PdZrF6 (R-3), at 1.5 GPa by DFT-PBEsol → density of states within about 0.2 eV of the Fermi energy 1.028 states/eV per atom
gamma-InSe, -2.4% biaxial strain parallel to (10-10) by rev-vdW-DF2 (remark: doubtful: the gap is so narrow that the bands may be crossed or inverted) → calculated band gap E_g 0.12 eV [experiment: unstrained InSe (γ, R3m): band gap 1.25 eV (single crystal, 298 K, PL peak energy, exfoliated multilayer flake about 20 nm thick, photoluminescence)]
NO₂ (P-1, #2) by RS-DDH → calculated band gap E_g 6.64 eV
V2Cr3 (I4/mmm), -2% biaxial strain in the (001) plane by PET-OMat-S (machine-learned potential) → strain-induced change in total energy 13.27 meV/atom, half-trace of the in-plane stress tensor (compression negative) -9.025 GPa
In2SnCl4 (C2/m) by DFT-PBEsol (remark: doubtful) → harmonic average of the effective mass of holes over crystal directions 1.185 m_e
K₅AgO₂Se (P4/mmm, #123) by r2SCAN+rVV10 → m_e* 1.10 m_e
ScNbMnFe (P42/mmc), +4.5% biaxial strain in the (001) plane by LDA (VWN) → density of states within about 0.2 eV of the Fermi energy 1.021 states/eV per atom, spin polarization ratio near the Fermi energy -37.41 %, largest on-site spin moment 0.426 μ_B
Hf₂InN (R-3m, #166) by DFT-r2SCAN → density of states within about 0.2 eV of the Fermi energy 0.359 states/eV per atom